First-principles data

the indium gallium aluminum phosphide In2GaAlP4 in No. 6 (-3% uniaxial strain along [010], other dimensions held) was studied in PET-OMAD-S (machine-learned potential), where its elastic strain energy equals 8.097 meV atom⁻¹ and its uniaxial normal stress (compression negative) equals -3.878 GPa.

Within evGW0@PBEsol, the beryllium cadmium sulfide BeCd3S4 in No. 121 is found to have a theoretical minimum direct band gap of 2.646 eV.